compound	symmetry	method	remark	energy of mixing from BaHN and CaHN in the I4mm structure [meV/atom]
BaCaH2N2	#109	PBE0	doubtful: it includes the strain energy of another functional's geometry	62.24